{"compound": "Cu2InGaO4", "space_group": "#164", "method": "BLYP", "elastic constant C33 [GPa]": 331.4, "elastic constant C44 [GPa]": 22.07, "ν (Hill average)": 0.352, "longitudinal wave velocity of the polycrystalline aggregate [km/s]": 5.267, "transverse elastic wave velocity in the polycrystal [km/s]": 2.519, "Debye temperature ΘD from the average sound velocity [K]": 353.9}
{"compound": "MnFeSSe", "system": "nanosheet, in-plane uniaxial ε = -2.4%, ⊥ shortest lattice translation", "method": "LDA", "remark": "doubtful", "magnetization M [μB per atom]": 0.31}
{"compound": "KRbCd2F6", "space_group": "#225", "method": "HSE06", "calculated min. direct gap [eV]": 5.095}
{"compound": "Ba2HfTiO6", "space_group": "P4/mmm", "system": "at 8 GPa", "method": "PBE", "remark": "doubtful", "hole effective mass (harmonic mean over directions) [m₀]": 1.227}
{"compound": "FeGaO2Cl2", "system": "sheet", "method": "HSE06", "calculated bandgap [eV]": 3.28}
{"compound": "CaAl2ZrO6", "space_group": "I-42m", "system": "at 5 GPa", "method": "PBE0@PBE", "calculated bandgap [eV]": 5.38}
{"compound": "rhombohedral BiFeO3", "space_group": "#161", "system": "pressurized to 15 GPa", "method": "PBEsol+U", "highest spin magnetic moment among all atomic sites [μ_B]": 3.986, "expt.": "BiFeO3 (perovskite, R3c) at ambient pressure: ordered moment 3.7 μB (for Fe, neutron diffraction)"}
{"compound": "GaAl3AsSb3", "space_group": "#8", "method": "PBEsol", "calculated min. direct gap [eV]": 0.377}